## Li2CrO3 (C2/m)
LDA results
remark: not the ground state
computed band gap: 0.0 eV

## MnCoPtNi (Pmmm)
PBE results
density of states within about 0.2 eV of the Fermi level: 1.073 states/eV per atom
mean Fermi velocity: 2.747 10⁵ m/s
spin polarisation near the Fermi level: 33.75 %
largest spin moment on one atom: 2.903 μB

## Ca3SiS (P3m1)
revPBE results
computed band gap: 0.9 eV

## NaMnBi (P4/nmm), +0.75% biaxial strain in the (110) plane
PET-OMat-S (machine-learned potential) results
energy relative to the unstrained cell: 0.380 meV/atom
mean in-plane stress, positive in tension: 0.274 GPa